Computed values

[r²SCAN] calcium magnesium germanide (Ca2MgGe2) [P4/mbm, No. 127]: real part of the dielectric function at 633 nm = 3.3, imaginary part of the relative permittivity at 633 nm = 8.7
[r²SCAN] Sr3Ag2In [P4/mmm]: real part of the dielectric function at 633 nm = -1.3, imaginary part of the relative permittivity at 633 nm = 8.8
[r²SCAN+rVV10] barium strontium aluminum antimonide (BaSr2Al2Sb4) [C2/m, No. 12]: real part of the dielectric function at 633 nm = 11, imaginary part of the relative permittivity at 633 nm = 11
[r²SCAN] intermetallic Sr2Zn3In4Al [P-4m2, No. 115]: real part of the dielectric function at 633 nm = -4.3, imaginary part of the relative permittivity at 633 nm = 26
[r²SCAN+rVV10] thallium rhodium bromide (Tl2RhBr6) [Fm-3m, No. 225]: real part of the dielectric function at 633 nm = 7.1, imaginary part of the relative permittivity at 633 nm = 0.84
[r²SCAN] intermetallic Tb4CoCd [F-43m, No. 216]: real part of the dielectric function at 633 nm = 0.75, imaginary part of the relative permittivity at 633 nm = 19
[r²SCAN] barium hafnium nitride (BaHf2N3) [Immm, No. 71]: real part of the dielectric function at 633 nm = 3.1, imaginary part of the relative permittivity at 633 nm = 3.9
[r²SCAN] intermetallic Ti3MnIr2 [P4/mmm, No. 123]: real part of the dielectric function at 633 nm = 12, imaginary part of the relative permittivity at 633 nm = 33
[r²SCAN] intermetallic HfTa6Sn6 [P6/mmm, No. 191]: real part of the dielectric function at 633 nm = 2.1, imaginary part of the relative permittivity at 633 nm = 21
[r²SCAN] calcium silver germanide (CaAgGe2) [Pnma, No. 62]: real part of the dielectric function at 633 nm = 7.7, imaginary part of the relative permittivity at 633 nm = 15
[r²SCAN] intermetallic Y2TiIr2 [C2/c, No. 15]: real part of the dielectric function at 633 nm = 3.1, imaginary part of the relative permittivity at 633 nm = 17
[r²SCAN] intermetallic Ba2AgZn3 [Cm, No. 8]: real part of the dielectric function at 633 nm = -2.7, imaginary part of the relative permittivity at 633 nm = 18